First-principles data

[DFT-r2SCAN] Pd2W3 in #139, (110)-plane biaxial strain: +2% (remark: doubtful): elastic strain energy = 4.413 meV atom⁻¹
[DFT-r2SCAN] Nb4MgC2As in P-6m2, on the lattice of Nb4ZnC2As: mean NN distance = 2.328 Å, average Mg-site bond length (6 nearest neighbors) = 2.947 Å
[HISS] C10H8N2S2 in #14, at 2 gigapascals: theoretical minimum direct band gap = 4.070 eV, hole eff. mass (directional harmonic avg.) = 1.027 m_0
[optB88-vdW] In2N4ScY in #25, in the ScGa2YN4 lattice: theoretical electronic band gap = 1.33 eV
[SOGGA11] GeLuO6Te in #149: theoretical electronic band gap = 0.00 eV
[PET-OMat-S (machine-learned potential)] Cr2HfN5Ti2 in #166 (remark: not the ground state; without LO-TO splitting): highest optical phonon frequency at Γ = 566 cm^-1
[PBEsol+D3] C25H23NO in C2 (remark: doubtful: it includes the strain energy of another functional's geometry): formation energy per atom = -0.01 eV per atom
[PBEsol+DMFT] Cu2GaPd4Y in #166: theoretical electronic band gap = 0.00 eV